Calculated properties

Crystal & Symmetry & Case & Method & Remark & Result \\
\hline
rhombohedral Hf₃Zr₄TaN₈ & R3̄m & Pb_Zr (site 1 of 2), substitution level 1/8 & r2SCAN+rVV10 & - & mean density of states in a window of roughly ±0.4 eV centred on E_F 0.330 states/eV per atom \\
rhombohedral ordered Hf₀.₅Zr₀.₅Ge & R3̄m & neutral V_Zr, 28-atom supercell, referenced to the pure elements & HSE06 & doubtful: it includes the strain energy of another functional's geometry & formation energy 4.92 eV \\
tetragonal Zr₃Pt₄Sb₄ & I4̄2m & neutral V_Sb (8-fold site), 33-atom supercell & PBEsol & doubtful & net spin magnetic moment per cell 0.404 μ_B; maximum local spin moment 0.036 μ_B \\
rhombohedral Cs₃SbTe₃ & R3m & - & PBE0 & - & calculated width of the largest electronic gap close to E_F 2.696 eV; calculated energy of the lowest unoccupied state relative to the highest occupied state 2.696 eV \\